First-principles data

Within hybrid DFT (HSE06), a slab model of the (11-20) surface of NiCoFe3 (thickness of about 7 Å, with substitution of the outermost Fe by Al) (remark: doubtful) is found to have a work function of 4.20 eV. The point defect H_O (site 1 of 4) in orthorhombic Sn2Sr3O7 [Cmcm] (substituted fraction x = 1/28) was studied in AM05 (remark: doubtful: the moment doesn't fit the electron count, so bands are partly filled on this k-mesh), where its net spin moment of the cell equals 0.896 μB and its largest spin moment on one atom equals 0.189 μB.